crystal, case, method, remark, result
"clean Si(001)-2×1, calculated in a cell of four dimers", "reaction SiH3CH3(g) → SiH2CH3* + H* (dissociative adsorption) at the two atoms of one dimer (bare Si and bare Si), 1.18 nm² cell", RPBE//r²SCAN+rVV10, not checked against measurements, adsorption energy before reaction (negative if bound) 0.08 eV; reaction energy (from the separated reactants to the product) -1.66 eV
(101)-oriented alpha-cristobalite SiO2 with a silanol number of 4.9 OH/nm2 (all single silanols), "reaction O-H* + SiMe3(NHSiMe3) → O-SiMe2(NHSiMe3)* + CH4 (first ligand exchange), 1.63 nm² cell", rev-vdW-DF2//r²SCAN+rVV10, not checked against measurements, "adsorption energy before reaction (negative if bound) -0.90 eV; reaction energy (from the separated reactants to the separated products) -2.03 eV; reaction energy (from the separated reactants to the adsorbed products, before desorption) -2.24 eV; desorption energy of the gaseous product 0.21 eV"